First-principles data

Tm2Mo3Si4 (P21/c) by r2SCAN -> atomic volume 16.4 Å3/atom